Computed values

1. [Pd(C₂H₇NO)₂]²⁺ in aqueous solution, square planar, singlet, ligand bound by 2 alcohol OH and 2 amine N, protonated at coordinated alcohol O ×2; ligand, in any protonation state: ethanolamine: ωB97M-V/SMD//B3LYP-D4 with no outer waters Pd–N(amine) Wiberg bond index 0.47, Wiberg index for Pd bonding to the coordinated alcohol OH of the ligand 0.25